{"compound": "ZnRh12Fe3", "space_group": "P4/mmm", "method": "DFT-r2SCAN", "occupation n_3d per Fe atom": 6.4, "EF-referenced center of mass of the occupied Fe 3d partial DOS [eV]": -3.68, "occupation n_4d per Rh atom": 8.3, "EF-referenced center of mass of the occupied Rh 4d partial DOS [eV]": -2.80, "occupation n_3d per Zn atom": 10, "EF-referenced center of mass of the occupied Zn 3d partial DOS [eV]": -7.10}
{"compound": "Pt4La3As4", "space_group": "Immm", "method": "DFT-r2SCAN", "occupation n_5d per La atom": 2.1, "EF-referenced center of mass of the occupied La 5d partial DOS [eV]": -2.96, "occupation n_4f per La atom": 0.2, "EF-referenced center of mass of the occupied La 4f partial DOS [eV]": -2.25, "occupation n_5d per Pt atom": 8.9, "EF-referenced center of mass of the occupied Pt 5d partial DOS [eV]": -3.64}
{"compound": "KSbO3", "space_group": "Fd-3m", "method": "DFT-r2SCAN", "occupation n_2p per O atom": 5.1, "oxygen 2p band centre (filled states only, valence band top at zero) [eV]": -1.90}
{"compound": "NaTlBe2F6", "space_group": "C2/c", "method": "DFT-r2SCAN", "occupation n_6s per Tl atom": 1.8, "thallium 6s band centre (filled states only, valence band top at zero) [eV]": -1.39, "occupation n_6p per Tl atom": 0.3, "thallium 6p band centre (filled states only, valence band top at zero) [eV]": -3.14, "occupation n_2p per F atom": 5.6, "fluorine 2p band centre (filled states only, valence band top at zero) [eV]": -3.07}
{"compound": "PdZnTeO6", "space_group": "P-31c", "method": "DFT-r2SCAN", "occupation n_5p per Te atom": 1.2, "tellurium 5p band centre (filled states only, valence band top at zero) [eV]": -5.80, "occupation n_2p per O atom": 5.0, "oxygen 2p band centre (filled states only, valence band top at zero) [eV]": -3.12}
{"compound": "Cr2CoAg2S6", "space_group": "C2/m", "method": "DFT-r2SCAN", "occupation n_3p per S atom": 4.6, "EF-referenced center of mass of the occupied S 3p partial DOS [eV]": -3.37}
{"compound": "HgNaKTe2", "space_group": "I-4m2", "method": "r2SCAN+rVV10", "occupation n_3p per K atom": 6.0, "potassium 3p band centre (filled states only, valence band top at zero) [eV]": -14.29, "occupation n_5d per Hg atom": 10, "mercury 5d band centre (filled states only, valence band top at zero) [eV]": -6.80, "occupation n_5s per Te atom": 1.9, "tellurium 5s band centre (filled states only, valence band top at zero) [eV]": -10.53}
{"compound": "AuPt2IrBa8", "space_group": "Cmmm", "method": "DFT-r2SCAN", "occupation n_5d per Au atom": 9.8, "EF-referenced center of mass of the occupied Au 5d partial DOS [eV]": -4.78}